First-principles data

SnV₂O₆ (C2/c, monoclinic) by r2SCAN (remark: without LO-TO splitting) -> ω_max(Γ) 907 1/cm
PbTi₂SnO₆ (Amm2, orthorhombic) by LDA (remark: doubtful: it relaxed to a cell whose proportions differ from the given one's by over 8%) -> lowest zone-center optical phonon frequency (negative if imaginary) 58.57 1/cm
ordered AlP₀.₆As₀.₄ (I4̄m2, tetragonal) by PET-OMAD-S (machine-learned potential) -> ΔHf -0.51 eV/atom
PdTeSe (P3m1, trigonal) by TM -> electronic DOS in a window of about ±0.4 eV centered on the Fermi energy 0.436 states/eV per atom
Cd2In2O5 (R3m), on the lattice of Zn2In2O5 by PBEsol -> computed direct band gap 0.363 eV
In₄TeSe₂S (Pm, monoclinic) by LDA -> volume per atom 29.0 A^3/atom
Ag₂H₆As₂IBr (Pm, monoclinic) by r2SCAN+D4 (remark: doubtful) -> orientationally averaged effective hole mass (harmonic average) 1.188 m_0
HgMg₃SeTe₃ (P3m1, trigonal) by PET-MAD-S 1.6 (machine-learned potential) -> volume per atom 32.3 A^3/atom